Calculated properties

Q: What does DFT (PBEsol) give for Ir2NiAg2 intermetallic (No. 166)?
A: The V/N is 14.3 Å^3/atom.